DFT results

amorphous InGaZnO4 of low density (5.53 g/cm³), H atom (of a hydroxyl; nearest O at 0.966 and 2.43 Å; its O has Zn at 1.96 Å (which has 4 O), Zn at 2.10 Å (4 O), Zn at 2.20 Å (5 O)) at interstitial H (charge -1; as a hydroxyl; nearest metals Zn at 2.5 Å, Zn at 2.5 Å, Zn at 2.7 Å, Zn at 3.2 Å and Zn at 3.6 Å); HSE06 on r2SCAN geometries (remark: such values missed their lab check, which had only other elements; a learned potential made the glass; it may ionize in a larger cell; metals trap two of the electrons, and in HSE06 such forms are almost never as stable as charge +1; includes a lasting rearrangement of the glass); ²H quadrupolar coupling constant (C_Q) 0.306 MHz; quadrupole asymmetry parameter η 0.01